When HF2⁻-mediated Si–N bond breaking in the Si(OH)3-NHSi(NH2)3 cluster model of silicon nitride in water (extra explicit waters: 3, etchant: 1 M, mechanism: associative) is calculated with PBE0-D3(BJ)/SMD//B3LYP-D4 (remark: this method missed its lab check), the ΔG(separated reactants → reactant complex) at 25 °C is -8.8 kJ/mol, the relative Gibbs energy of TS1 (Si-F formation, 25 °C, separated reactants taken as zero) is 57.3 kJ/mol, the free energy ΔG of the reaction intermediate referenced to infinitely separated reactants (adduct, 25 °C) is 0.2 kJ/mol and the Gibbs free energy change from the separated reactants to the product complex at 25 °C is -31.4 kJ/mol. When the aqueous cleavage of the Zr-O bond of Zr(OH)3-OZr(OH)3 (a cluster model of ZrO2) by HF (1 further explicit water, etchant at 1 mol/L, a path on which the metal first binds the new group) is calculated with ωB97M-V/C-PCM//B3LYP-D4 (remark: this method missed its lab check; includes the metal's uptake of water; the metal may hold too few waters; forms with a further bridge, which can be much lower, were left out), the ΔG(separated reactants → reactant complex) at 25 °C is -20.7 kJ/mol, the Gibbs free energy of the first transition state (Zr-F bond formation and H transfer) relative to the separated reactants at 25 °C is -22.7 kJ/mol, the relative free energy ΔG of IM1 at 25 °C (bond still intact, new ligand other than water at the metal centre, separated reactants taken as zero) is -99.7 kJ/mol, the Gibbs energy ΔG of transition state 2 (transfer of hydrogen) relative to the infinitely separated reactants at 25 °C is -45.1 kJ/mol, the second-intermediate free energy referenced to the free reactants (bond not yet broken, entering group other than water bonded to the metal, 25 °C) is -90.4 kJ/mol and the Gibbs free energy change from the separated reactants to the product complex at 25 °C is -34.6 kJ/mol. We ran PBE0-D3(BJ)/SMD//B3LYP-D4 on the aqueous oxidation of the Si-Si bond of SiHF2-SiH3 (a cluster model of silicon) by H2O2 with HCl (3 further explicit waters, etchant at 1 mol/L, its parts already together, multistep oxidation) (remark: this method missed its lab check) and found that its ΔG(separated reactants → reactant complex) at 25 °C is 22.2 kJ/mol, its free energy ΔG of the reaction intermediate referenced to infinitely separated reactants (adduct, 25 °C) is 45.0 kJ/mol, its Gibbs energy of the second transition state relative to the separated reactants (2 Si-O bonds form, Si-Si breaks, O-O breaks and H transfer, 25 °C) is 67.9 kJ/mol and its Gibbs free energy change from the separated reactants to the product complex at 25 °C is -512.8 kJ/mol. We ran ωB97M-V/SMD//B3LYP-D4 on the aqueous cleavage of the Ge-O bond of Ge(GeH3)2(OH)-OGeH3 (a cluster model of germanium's native oxide) by F⁻ (extra explicit waters: 3, etchant: 1 M, mechanism: associative) (remark: this method missed its lab check) and found that its ΔG(separated reactants → reactant complex) at 25 °C is 28.0 kJ/mol, its relative Gibbs energy of TS1 (Ge-F formation, 25 °C, separated reactants taken as zero) is 47.7 kJ/mol, its free energy ΔG of the reaction intermediate referenced to infinitely separated reactants (adduct, 25 °C) is 38.9 kJ/mol, its ΔG_TS2 (Ge-O breaking + H transfer, T = 25 °C, relative to the free reactants) is 77.1 kJ/mol and its Gibbs free energy change from the separated reactants to the product complex at 25 °C is 60.2 kJ/mol. When the aqueous cleavage of the Si-Si bond of SiH2(NH2)-SiH3 (a cluster model of silicon-rich nitride) by F⁻ (extra explicit waters: 3, etchant: 1 M, mechanism: associative) is calculated with DLPNO-CCSD(T)/CBS//B3LYP-D4 plus ωB97M-V/SMD solvation (remark: this method missed its lab check), the ΔG(separated reactants → reactant complex) at 25 °C is 33.8 kJ/mol, the relative Gibbs energy of TS1 (Si-F formation, 25 °C, separated reactants taken as zero) is 52.1 kJ/mol, the Gibbs free energy of the first intermediate (adduct) relative to the separated reactants at 25 °C is 39.3 kJ/mol, the Gibbs energy ΔG of transition state 2 (transfer of hydrogen) relative to the infinitely separated reactants at 25 °C is 59.5 kJ/mol, the ΔG(IM2) relative to isolated reactants (adduct, T = 25 °C) is 41.5 kJ/mol and the free-energy change at 25 °C on going from the isolated reactants to the third transition state (formation of the Si-O bond) is 78.3 kJ/mol. We ran DLPNO-CCSD(T)/CBS//B3LYP-D4 plus ωB97M-V/SMD solvation on the cleavage of the Ge–O bond by HF in water for the Ge(OH)3-OSiH3 cluster model of oxidized SiGe (+1 explicit H2O, [etchant] = 1 M, associative route) (remark: this method missed its lab check) and found that its ΔG(separated reactants → reactant complex) at 25 °C is 26.5 kJ/mol, its ΔG‡(TS1) relative to separated reactants (Ge–F formation + 2 H transfers, 25 °C) is 59.2 kJ/mol, its ΔG‡ of TS2 (2 H transfers) measured from the separated reactants at 25 °C is 60.1 kJ/mol, its ΔG(IM2) relative to isolated reactants (adduct, T = 25 °C) is 32.8 kJ/mol, its ΔG‡ for Ge-O bond cleavage via TS3 measured from the separated reactants at 25 °C is 32.0 kJ/mol and its Gibbs free energy change from the separated reactants to the product complex at 25 °C is 21.0 kJ/mol. We ran LC-ωPBE-D3(BJ)/SMD//B3LYP-D4 on the aqueous cleavage of the Si-H bond of Si(SiH3)3-H (a cluster model of silicon) by OH⁻ (1 further explicit water, etchant at 1 mol/L, associative path) (remark: this method missed its lab check; with so few waters the separated reactants lie too high, so the etchant seems too reactive) and found that its ΔG(separated reactants → reactant complex) at 25 °C is 29.5 kJ/mol, its relative Gibbs energy of TS1 (Si-O formation, 25 °C, separated reactants taken as zero) is 41.0 kJ/mol, its free energy ΔG of the reaction intermediate referenced to infinitely separated reactants (adduct, 25 °C) is 22.6 kJ/mol, its G_rel of the second TS (Si–H bond rupture with H transfer, 25 °C, zero at the isolated reactants) is 57.8 kJ/mol and its Gibbs free energy change from the separated reactants to the product complex at 25 °C is -51.6 kJ/mol. We ran r²SCAN-D4/SMD//B3LYP-D4 on the aqueous cleavage of the Si-N bond of SiCl(OH)2-NHSiH3 (a cluster model of nitride with leftover Cl) by H3PO4 with H3O⁺ (3 additional explicit water molecules, 1 M preassociated etchant, associative pathway) (remark: this method missed its lab check) and found that its ΔG(separated reactants → reactant complex) at 25 °C is 23.8 kJ/mol, its relative Gibbs energy of TS1 (Si-O formation, 25 °C, separated reactants taken as zero) is 37.9 kJ/mol, its free energy ΔG of the reaction intermediate referenced to infinitely separated reactants (adduct, 25 °C) is 4.5 kJ/mol, its Gibbs energy of the Si–N cleavage transition state (TS2) at 25 °C measured from the reactants at infinite separation is 26.8 kJ/mol and its Gibbs free energy change from the separated reactants to the product complex at 25 °C is -36.0 kJ/mol. We ran PBE0-D3(BJ)/SMD//B3LYP-D4 on the oxidative reaction between the ClO⁻ ion and the Ge–H bond of GeH2(SiH3)–H (model cluster for SiGe) in aqueous medium (extra explicit H2O: 3, etchant: 1 mol/L, mechanism: one-step oxidation) (remark: this method missed its lab check) and found that its ΔG(separated reactants → reactant complex) at 25 °C is 30.6 kJ/mol, its Gibbs energy of the transition state relative to the separated reactants (Ge-O forms, H-O forms, Ge-H breaks and O-Cl breaks, 25 °C) is 104.9 kJ/mol and its Gibbs free energy change from the separated reactants to the product complex at 25 °C is -307.0 kJ/mol. When water-induced Hf–O bond scission in aqueous HfF3-OHf(OH)3 (a molecular model of HfO2) (hydrolytic cleavage in neat water with 3 additional explicit waters) is calculated with r²SCAN-D4/SMD//B3LYP-D4 (remark: this method missed its lab check; includes the metal's uptake of water; the metal may hold too few waters; forms with a further bridge, which can be much lower, were left out), the ΔG(separated reactants → reactant complex) at 25 °C is -133.0 kJ/mol, the Gibbs energy of the activated complex for hafnium–oxygen bond rupture minus that of the isolated reactants at 25 °C is -74.0 kJ/mol and the Gibbs free energy change from the separated reactants to the product complex at 25 °C is -93.4 kJ/mol. When the aqueous Si(OH)3-F + OH⁻ reaction (Si-F bond broken) (extra explicit waters: 4, etchant: 1 M, mechanism: associative) is calculated with PBE0-D3(BJ)/SMD//B3LYP-D4 (remark: this method missed its lab check), the ΔG(separated reactants → reactant complex) at 25 °C is -25.8 kJ/mol, the ΔG‡(TS1) relative to separated reactants (Si–O formation + 2 H transfers, 25 °C) is 21.4 kJ/mol, the free energy ΔG of the reaction intermediate referenced to infinitely separated reactants (adduct, 25 °C) is -14.9 kJ/mol, the Gibbs energy of the Si–F cleavage transition state (TS2) at 25 °C measured from the reactants at infinite separation is 1.1 kJ/mol and the Gibbs free energy change from the separated reactants to the product complex at 25 °C is -41.7 kJ/mol. We ran r²SCAN-D4/SMD//B3LYP-D4 on the aqueous reaction of the HF2⁻ ion with MoO2(OH)-NHMoO2OH (a model cluster for the oxidised surface of molybdenum nitride) that breaks the Mo–N bond (3 additional explicit waters, etchant concentration 1 mol/L, via initial coordination of the entering group to the metal) (remark: this method missed its lab check; includes the metal's uptake of water; the metal may hold too few waters; forms with a further bridge, which can be much lower, were left out) and found that its ΔG(separated reactants → reactant complex) at 25 °C is -39.7 kJ/mol, its relative Gibbs energy of TS1 (Mo-F formation, 25 °C, separated reactants taken as zero) is -16.0 kJ/mol, its ΔG(separated reactants → intermediate) at 25 °C, with the bond still intact and a new ligand other than water on the metal is -45.9 kJ/mol, its Gibbs energy of the Mo–N cleavage transition state (TS2) at 25 °C measured from the reactants at infinite separation is -43.5 kJ/mol and its Gibbs free energy change from the separated reactants to the product complex at 25 °C is -122.8 kJ/mol.